Task: estimate the PBEsol on rescaled r²SCAN geometries result for cleavage through a sheet of In on Au sites in the (111) plane of Au [Fm-3m] (In coverage 3.39 atoms nm⁻² or 1 per 4 primitive 1×1 cells, no net cell charge, cleavage through a 2.38 Å interlayer gap) (remark: the same calculation in r2SCAN missed its lab check).
Answer: E<sub>seg</sub> per In atom (bulk → relaxed cleavage surface, negative values weaken cohesion) -0.57 eV and relative change in relaxed cleavage energy compared with the pristine crystal -15.7 %